First-principles data

[LC-ωPBE] an N dangling bond (backed by three Ga) near the interface of Si3N4 on the polar faces of GaN, 0.8 Å into the GaN from interface 2, the N face, (000-1), of GaN against Si3N4, total charge 0, reaction: N• + H2 → N-H + H (remark: one path at one site in one model; not checked against measurements): energy of the separated products relative to the separated reactants = -0.42 eV
[HISS] threefold-coordinated Si with back bonds to one Ge, one O and one Si near the interface of HfO2/SiO2 on Si-strained Si0.5Ge0.5(001), 0.7 Å into the Si0.5Ge0.5 from interface 1, the upper (001) face of Si0.5Ge0.5 against SiO2, total charge 0, reaction: Si• + H2 → Si-H + H (remark: one path at one site in one model; the same calculation in HSE06 missed its lab check): energy of the separated products relative to the separated reactants = 0.92 eV
[LC-ωPBE] Si DB with Si_2O backbonding near the HfSiO4/Si(001) interface, 0.6 Å into the Si from interface 2, the lower (001) face of Si against HfSiO4, total charge 0, reaction: Si• + H2 → Si-H + H (remark: one path at one site in one model; the same calculation in HSE06 missed its lab check): energy of the separated products relative to the separated reactants = 0.92 eV
[r²SCAN] threefold-coordinated Si with two O and one Ge neighbours near the SiO2/Ge(001) interface, 1.1 Å into the amorphous SiO2 from interface 2, total charge 0, reaction: Si• + HF → Si-F + H (remark: one path at one site in one model; not checked against measurements): energy of the separated products relative to the separated reactants = -0.56 eV